Crystal & Space group & System & Functional & Volume [Å³ per atom] \\
\hline
CoNiGe4 & R-3m & -1% uniaxial strain along [0001] & SevenNet-l3i5 (machine-learned potential) & 14.9 \\
PbHgSeTe & R3m & - & GGA-PBEsol & 27.7 \\
Cs$_2$SnBr$_2$I$_4$ & Imm2, #44 & - & GGA-PBE & 46.0 \\
Ni3Al & Fm-3m & at 3 GPa & LAK & 11.3 \\